Calculated properties

Within DFT-r2SCAN, the Frank partial of interstitial type in GaP in No. 216 (b = 1/3⟨111⟩, line direction ⟨110⟩, stacking fault on (111), lowest-energy core structure found, dislocation dipole array with core separation 19 Å) (remark: not checked against measurements; the cell has little or no gap, so it may not be converged) is found to have a shortest Ga-P bond (at the Ga core) of 2.28 Å, a longest Ga-P bond (at the Ga core) of 2.56 Å, a shortest Ga-Ga bond (at the Ga core) of 2.49 Å and a longest Ga-Ga bond (at the Ga core) of 2.57 Å.